Calculated properties

[r2SCAN meta-GGA] Au4In2SbSn (space group I4/mmm, no. 139): formation energy = -0.15 eV/atom
[r2SCAN meta-GGA] Bi3SSc5 (space group P63/mcm, no. 193): formation energy = -1.07 eV/atom
[TPSS] PbSSeSn (space group P21/m, no. 11) (remark: doubtful: it includes the strain energy of another functional's geometry): formation energy = -0.52 eV/atom
[SevenNet-l3i5 (machine-learned potential)] O4Pt3 (space group Pm-3n, no. 223): formation energy = -0.43 eV/atom; vs experiment: O4Pt3 (cubic): formation enthalpy -163 kJ/mol